Calculated properties

BaGeTeO6(2-1-12) surface in P312, trigonal
functional: DFT-r2SCAN
IP: 6.57 eV

Ba2InO3F in P4/nmm, tetragonal
functional: DFT-r2SCAN
volume: 17.4 Å³/atom